Calculated properties

## SnGeO4 (space group I41/a), (001) surface, 5.5 Å film
PBEsol+D3 results
ionisation energy: 7.6 eV

## In5As4Sb (space group R3m), Mg_In center (site 1 of 5), 20% Mg doping
DFT-PBEsol results
a: 4.319 Å
cell parameter along the c axis: 54.14 Å
⟨d⟩ from the doped site to its 4 NNs: 2.626 Å
volume change per atom: -1.166 %

## GeIn2Te4, Cl substituting for Te (6-fold site) in a sheet, 25% Cl
DFT-r2SCAN results
a: 4.213 Å
thickness between the outermost atoms: 10.74 Å
⟨d⟩ from the doped site to its 6 NNs: 3.146 Å
areal strain based on area per atom: -1.978 %

## AlCu (space group P4/mmm)
DFT-r2SCAN results
density of states within about 0.4 eV of the Fermi energy: 0.279 states/eV per atom

## SnSi2Ge (space group R3m)
PET-OMat-S (machine-learned potential) results
ΔH_mix relative to SnSi3 (R3m) and SnGe3 (R3m): 17.13 meV per atom

## CuNi2I6 (space group C2/m), two-dimensional crystal, 1 monolayer
r²SCAN+rVV10 results
remark: not the ground state
work function Φ: 5.7 eV

## FeNi (space group P-6m2), (11-20) surface, 5.0 Å film
vdW-DF-C09 results
net magnetic moment μ: 1.8 μB per atom

## GeSiCSn (space group R3m), Bi_Ge center (3-fold site), sublattice concentration 1/8
DFT-PBEsol results
density of states within about 0.4 eV of the Fermi energy: 0.213 states/eV per atom